Calculated properties

Ta2WN3 [#143], -1.5% (0001) biaxial strain
functional: GGA-PBEsol
density of states within about 0.4 eV of the Fermi level: 0.414 states/eV per atom
energy relative to the unstrained cell: 10.48 meV/atom
mean in-plane stress, positive in tension: -9.915 GPa

La4NbZrO10 [#38]
functional: vdW-DF-cx
density of states within about 0.4 eV of the Fermi level: 0.388 states/eV per atom

PdSnSe4 [P21/c]
functional: r²SCAN
density of states within about 0.4 eV of the Fermi level: 0.371 states/eV per atom

TiTa2NiAl8 [#69], Fmmm-ordered, unlike-pair fraction 80%
functional: r²SCAN
density of states within about 0.4 eV of the Fermi level: 0.445 states/eV per atom
energy relative to the Pmm2 order: 40.06 meV/atom

Sc5Ge3 [#193], under uniaxial strain of +2.4% in the [1-100] direction
functional: HSE
density of states within about 0.4 eV of the Fermi level: 0.428 states/eV per atom
energy relative to the unstrained cell: 6.906 meV/atom
uniaxial stress, positive in tension: 4.497 GPa

MnCu2Zn [#123], -1% (001) biaxial strain
functional: GGA-PBEsol
density of states within about 0.4 eV of the Fermi level: 0.649 states/eV per atom
largest spin moment on one atom: 3.108 μB
energy relative to the unstrained cell: 0.515 meV/atom
mean in-plane stress, positive in tension: -0.445 GPa

Ta6Ni7 [R-3m]
functional: LDA
density of states within about 0.4 eV of the Fermi level: 1.019 states/eV per atom

Zr4Co3NiSi4 [Pm], +2.25% shear strain between [010] and [001]
functional: vdW-DF-cx
density of states within about 0.4 eV of the Fermi level: 0.698 states/eV per atom

Cd2SnGeP3As [#6]
functional: r²SCAN
density of states within about 0.4 eV of the Fermi level: 0.157 states/eV per atom
energy relative to the P1 order: 84.32 meV/atom

Mg4Au8Al3Si [#221]
functional: r²SCAN
density of states within about 0.4 eV of the Fermi level: 0.276 states/eV per atom

PtCo3Ga4 [#146], NM calculation
functional: r²SCAN
density of states within about 0.4 eV of the Fermi level: 0.779 states/eV per atom
energy relative to the ferromagnetic start: 150.7 meV per Co atom

Nb4Mo2Co7 [#160], +3.6% (0001) biaxial strain
functional: GGA-PBEsol
density of states within about 0.4 eV of the Fermi level: 1.264 states/eV per atom
spin polarisation near the Fermi level: -8.69 %
largest spin moment on one atom: 1.321 μB
energy relative to the unstrained cell: 43.40 meV/atom
mean in-plane stress, positive in tension: 14.43 GPa

Pd2BiSbAs2 [#4]
functional: GGA-PBEsol
density of states within about 0.4 eV of the Fermi level: 0.363 states/eV per atom

SrRh2SiGe [Cm]
functional: r²SCAN
density of states within about 0.4 eV of the Fermi level: 0.316 states/eV per atom
energy relative to the I4mm order: 2.821 meV/atom

InGa2S4 [#6]
functional: r2SCAN+D3(BJ)
density of states within about 0.4 eV of the Fermi level: 0.156 states/eV per atom

Mo3IrPtAl3 [#146]
functional: r2SCAN+rVV10
density of states within about 0.4 eV of the Fermi level: 0.764 states/eV per atom

Y6Cu4AgAu [#139]
functional: rev-vdW-DF2
density of states within about 0.4 eV of the Fermi level: 0.726 states/eV per atom

NbFe6Ge4Si2 [#191]
functional: GGA-PBEsol
remark: doubtful
density of states within about 0.4 eV of the Fermi level: 0.943 states/eV per atom
largest spin moment on one atom: 1.407 μB

WAlO4 [Pmmm]
functional: r²SCAN
density of states within about 0.4 eV of the Fermi level: 0.191 states/eV per atom
energy relative to the P21/c order: 104.4 meV/atom

Zr4MoN3 [P63/mmc]
functional: LDA
density of states within about 0.4 eV of the Fermi level: 0.616 states/eV per atom

Zn4Pd6SnPb [#12], with the lattice vectors of Mg4Pd6SnPb
functional: r²SCAN
density of states within about 0.4 eV of the Fermi level: 0.389 states/eV per atom

Sn5S7 [#164]
functional: rev-vdW-DF2
density of states within about 0.4 eV of the Fermi level: 0.422 states/eV per atom

VBr3 [C2/m], spins ferromagnetic
functional: rVV10
density of states within about 0.4 eV of the Fermi level: 0.820 states/eV per atom
spin polarisation near the Fermi level: 100 %
largest spin moment on one atom: 1.913 μB

Ta3Nb4Ir6 [#166], with the lattice vectors of Ta3Nb4Co6
functional: r²SCAN
density of states within about 0.4 eV of the Fermi level: 0.674 states/eV per atom

Hf3Zr3Ru4Ir2 [#123]
functional: HSEsol
density of states within about 0.4 eV of the Fermi level: 0.380 states/eV per atom

ReSnTeS2Se [Cm], +1.5% biaxial strain in the (010) plane
functional: r²SCAN
density of states within about 0.4 eV of the Fermi level: 0.372 states/eV per atom
energy relative to the unstrained cell: 2.377 meV/atom
mean in-plane stress, positive in tension: 0.985 GPa

MoSn3Se8 [P3m1]
functional: MS1
remark: doubtful: the average over energy may be far from the value at the Fermi level itself, and can even change the other way
density of states within about 0.4 eV of the Fermi level: 0.252 states/eV per atom

NiAg [#51], NM calculation
functional: TM
density of states within about 0.4 eV of the Fermi level: 1.626 states/eV per atom

MgMnRh2 [#166]
functional: AM05
density of states within about 0.4 eV of the Fermi level: 0.676 states/eV per atom
largest spin moment on one atom: 3.373 μB

Cr3NbHf2N6 [#156]
functional: LDA
density of states within about 0.4 eV of the Fermi level: 0.502 states/eV per atom
spin polarisation near the Fermi level: 24.15 %
largest spin moment on one atom: 1.916 μB

BaCrV2O8 [P-3m1], on the lattice of BaMoV2O8
functional: BLYP
density of states within about 0.4 eV of the Fermi level: 0.287 states/eV per atom
spin polarisation near the Fermi level: 99.94 %
largest spin moment on one atom: 1.617 μB

Ir3Co [#44], spin spiral, turn angle 120°
functional: LDA
density of states within about 0.4 eV of the Fermi level: 1.349 states/eV per atom
largest spin moment on one atom: 1.166 μB
energy relative to the parallel start: 36.87 meV per Co atom